compound, symmetry, case, method, remark, result
a free-standing (011) film of 8 cation layers cut from monoclinic (P21/c) HfO2, -, "at +3% biaxial strain, bare", r²SCAN on r²SCAN+rVV10 geometries, not checked against measurements, "surface formation energy (mean of both faces, relative to the equally strained crystal) 1.61 J/m^2; ΔE vs. unstrained bulk m-phase (P21/c) 546.7 meV per cation; excess energy of the equally strained parent bulk over the zero-strain bulk monoclinic polymorph (P21/c) 48.9 meV per cation; magnitude of the vacuum-level step across the film 0.00 eV"
an isolated pair of neutral He and Ir atoms, -, "lowest electronic state found, relative to the separate atoms", scalar-relativistic PBE0, not checked against measurements, interaction energy at a separation of 0.1 Å 9430.6 eV; interaction energy at a separation of 0.125 Å 6433.1 eV; interaction energy at a separation of 0.15 Å 4583.7 eV; interaction energy at a separation of 0.2 Å 2534.7 eV; interaction energy at a separation of 0.25 Å 1543.0 eV; interaction energy at a separation of 0.3 Å 1011.5 eV
alpha-quartz silica, -, "N–Sn defect pair (NO–SnSi), charge 0, spin 1/2, about C1 symmetry, nucleus: Si with 3 O at 1.60 to 1.62 Å and 1 N at 1.71 Å, 1.71 Å from the atom with the most spin", PBEsol on HSE06 geometries, -, atomic spin population (Voronoi partitioning) 0.007 electrons
Br-loss channel forming MoOBr⁻ in DEA to gaseous MoOBr2, -, -, CCSD(T)//ωB97X-D3(BJ), not checked against measurements; some of this molecule's thresholds have a large triples correction; a ground state's spin is unsure, 0 K thermochemical threshold energy 2.21 eV
bixbyite indium(III) oxide, Ia-3, Si at an interstitial site (Si_i), DFT-r2SCAN, -, Bader charge of the Si atom in charge state +4 3.30 e
wurtzite AlN, P63mc, "O on N's site next to a vacancy of Al, charge +1, spin 3/2, about Cs symmetry, nucleus: Al with 4 N at 1.87 to 1.89 Å, 1.89 Å from the atom with the most spin", PBEsol on HSE06 geometries, a state with opposed spins is lower; the ground state is unsure; the isotropic part lacks core polarization, isotropic ²⁷Al HFCC -8.28 MHz; axial hyperfine coupling constant b of ²⁷Al with A∥ = a + 2b 0.32 MHz
Mo(C6H6)(CO)3* → Mo(CO)3* + C6H6* on Mo(110) precovered with 11.4 O atoms/nm², -, A = 1.75 nm², optB88-vdW//rev-vdW-DF2, "this method puts whole depositions too far uphill; the layer rearranges into a higher form than its reference, and a lower one may exist; the layer has a lower arrangement that the search missed", reaction energy at infinite separation of the adsorbed species 0.15 eV
chd adsorbed on Ru/Si-terminated CsCl-type RuSi(110), -, "chd: 1,3-cyclohexadiene", rev-vdW-DF2, -, "ΔE_ZPE,ads 0.04 eV; net Bader charge of the adsorbate -0.20 e; ΔΦ (after minus before adsorption) at one adsorbate per 0.97 nm² -0.95 eV; largest harmonic frequency of the adsorbed species 3063 cm-1"
divanadium hydride (V2H), C2/m, "at the r2SCAN equilibrium geometry, lattice constants ordered b < a < c", LAK, the lattice has imaginary phonons at 295 K in one or more functionals, average Fermi velocity 4.50 ×10⁵ m/s
a free-standing (101) film of 5 cation layers cut from tetragonal (P42/nmc) ZrO2, -, "indexed on a 3.6 × 3.6 × 5.2 Å cell, with 5 H2O taken up on each face per 45 Å² cell", r²SCAN+rVV10, not checked against measurements; some molecules are loosely bound and turn easily; sensitive to the arrangement of H, "distance between cation planes 1 and 2, counting from the side with the higher vacuum potential 2.985 angstrom; distance between cation planes 2 and 3, counting from the side with the higher vacuum potential 2.970 angstrom; distance between cation planes 3 and 4, counting from the side with the higher vacuum potential 2.970 angstrom; distance between cation planes 4 and 5, counting from the side with the higher vacuum potential 2.986 angstrom"
the gas-phase reaction SiI3OCH(CH2N(CH3)2)(CH3) → SiI3OCH(CH2NCH3)(CH3) + CH3, -, -, optB88-vdW//PBE0-D3(BJ), "not checked against measurements; a species has a lower, rearranged form", reaction enthalpy at 298 K 274.9 kJ/mol
low-density amorphous structure of InGaZnO4 at 4.75 grams per cubic centimetre, -, "O atom (neighbours Ga at 1.81 Å (which has 4 O), Zn at 1.92 Å (4 O), In at 2.12 Å (5 O); 3.58 Å from the defect) at an O vacancy holding one H (charge -1; as H on metal; the missing O was bonded to 2 In and 1 Ga; nearest metals Ga at 1.8 Å, In at 2.2 Å, Zn at 2.7 Å, Ga at 3.0 Å and In at 3.2 Å)", HSE06 on r²SCAN geometries, "such values missed their lab check; a learned potential made the glass; it may ionize in a larger cell; metals trap two of the electrons, and in HSE06 such forms are almost never as stable as charge +1", ¹⁷O quadrupole coupling C_Q (eQV_zz/h) 4.62 MHz; electric field gradient asymmetry parameter 0.45
amorphous oxide with a metal composition of In:Ga:Zn = 2:1:1, -, metal with a share of the trapped electrons at an O vacancy (charge 0), HSE06 ΔSCF on r²SCAN geometries, not checked against measurements; a learned potential made the glass; some sites may ionize in a larger cell, "highest Zn 2p core-level shift among 5 Zn sites, relative to the mean Zn 2p binding energy of the defect-free film 0.48 eV; 1-standard-deviation spread of the Zn 2p XPS chemical shift over the 5 sites at which that atom is zinc 0.29 eV"
the reaction RhCl(CO)2* → Rh(CO)2* + Cl* on Rh(111) precovered with 23.8 B per nm², -, 1.01 nm² cell, harmonic transition-state theory on r²SCAN+rVV10//rev-vdW-DF2, "the same calculation in rev-vdW-DF2 missed its lab check on clean surfaces' barriers; the layer has a lower arrangement that the search missed; the barrier may be too high, as the path starts above the reactants' lowest state; the saddle has no imaginary mode on a rigid slab; the surface itself rearranges; the layer rearranges into a lower form than its reference; the slab's lower magnetic state isn't used; may be too fast, as any rise to the separated fragments isn't counted", log10 of the reactive sticking probability at 300 °C 0.0
pre-reaction complex of the gas-phase ligand exchange ScBr3 + SiH3N(CH3)2 → Sc(N(CH3)2)Br2 + SiH3Br, -, spin singlet, ωB97M-V//ωB97X-D3(BJ), not checked against measurements, enthalpy at 298 K with respect to the infinitely separated reactants -156.5 kJ/mol
the reaction HBr* → Br* + H* on Si-terminated ZrSi2(021) (axes c < a < b), -, -, RPBE//rev-vdW-DF2, not checked against measurements, reaction energy at infinite separation of the adsorbed species -1.89 eV
reaction dmap* + H2O* → Hdmap* + OH* on Cu(111), -, "Hdmap: 1-dimethylamino-2-propanol, dmap: 1-dimethylamino-2-propoxide", r²SCAN+rVV10//rev-vdW-DF2, the same calculation in rev-vdW-DF2 missed its lab check; the top lies below the separated reactants or products, transition-state energy relative to the separately adsorbed reactants 0.34 eV
CoCl2 surface with (10-14) orientation, -, "reaction CoI* + Cl* → Co vacancy + CoClI(g) at a top Co atom (originally bonded to 5 Cl), cell area 1.49 nm²", ωB97M-V//r²SCAN+rVV10, not checked against measurements, energy required for desorption of the etch product 3.06 eV
reaction Ru(EtCp)* + O* → Ru* + cyclo[C(CH2CH3)CHCH(O)CHCH]* on Ru(10-11), -, -, rev-vdW-DF2, "this method missed its lab check; the path may rise further; only an estimate, as no saddle converged", transition-state energy relative to the separately adsorbed reactants 1.98 eV
single Mo atom on unsupported pristine single-layer graphene at 2% equibiaxial tensile strain, -, "adsorbed state, relaxed", r²SCAN+rVV10, -, Mo Bader charge 0.28 e; shortest Mo-C distance 2.45 angstrom
"O-covered TiN(111) (1 ML O in the sites the next N layer would occupy), 1/3 of the O carrying H", -, "reaction [C5H13O2Si]* + Ru(tmm)(CO)3 → [C5H13O2Si]Ru(tmm)(CO)2* + CO (Ru(tmm)(CO)3 = tricarbonyl(trimethylenemethane)ruthenium) at a full inhibitor layer of trimethoxy(propyl)silane (bound by Si(nPr)(OMe)3 + H* → SiC5H13O2* + CH4O; 1.8 per nm²), A = 1.62 nm², P = 10 Pa", transition-state theory on rev-vdW-DF2//r²SCAN+rVV10, not checked against measurements; with estimated vibrations, "Arrhenius activation energy of the reaction from the adsorbed state at 250 °C 2.05 eV; log10 k_fwd (k_fwd in s⁻¹, adsorbed reactant) at 250 °C -6.5; log10 of the reverse rate constant in s⁻¹ at 250 °C 9.5; Arrhenius activation energy for desorption of the gaseous product at 250 °C 0.13 eV; log10[k_des(product) (s⁻¹)] at 250 °C 12.5; log10 γ (γ = reaction probability per collision) at 250 °C -20.3"
HEtCp molecule adsorbed on the (111) surface of iridium, -, EtCpH: 1-ethylcyclopentadiene, rev-vdW-DF2, this method missed its lab check on binding energies, adsorption free energy in the harmonic approximation at 200 °C and 10 Pa -1.07 eV; adsorption free energy in the harmonic approximation at 300 °C and 10 Pa -0.76 eV; adsorption free energy in the harmonic approximation at 400 °C and 10 Pa -0.45 eV
gas-phase dissociative electron attachment e⁻ + TeMe(SH) → TeMe⁻ + SH, -, -, ωB97M-V//ωB97X-D3(BJ), not checked against measurements, 0 K thermochemical threshold energy 0.56 eV
magnesium oxide (MgO), Fm-3m, B-on-Mg substitution (BMg), DD-RSH-CAM, the host's gap may be too wide; this method missed its lab check, (+/0) donor level above the valence band 7.25 eV; (+/0) donor level below the conduction band 1.27 eV; (0/-) acceptor level above the valence band 7.64 eV; (0/-) acceptor level below the conduction band 0.89 eV